ωB97M-V/SMD//B3LYP-D4 gives the second intermediate in the aqueous cleavage of the Si-Si bond of Si(SiH3)2(OH)-SiH3 (a cluster model of silicon) by HF2⁻ (1 further explicit water, etchant at 1 mol/L, associative path; at this point: with the bond broken and a new group on the center) an intrinsic atomic orbital charge on the central Si of 1.10 e, an intrinsic atomic orbital charge on the leaving Si of -0.18 e and a Si-F Wiberg bond order (new bond) of 0.58. r²SCAN+rVV10 predicts that a periodic (001) heterostructure of rutile-structured TiO2 and ZrO2 (1 and 3 cation planes in turn, stress-free, space group Cmmm, the ideal rutile cell's axes a ≤ b) (remark: not checked against measurements) has a lattice constant a of 4.785 Å, a lattice constant b of 4.785 Å, a lattice constant c of 3.185 Å, a volume per formula unit of 36.47 Å³ and a largest deviation of a cell angle from 90° of 0.2 degrees.